[r2SCAN meta-GGA] L12 MnPt3: shear modulus μ = 94 GPa, tensile modulus = 247 GPa